Calculated properties

compound	space group	method	computed bandgap [eV]
CrMn2Br6	C2/m	PBEsol+DMFT	1.6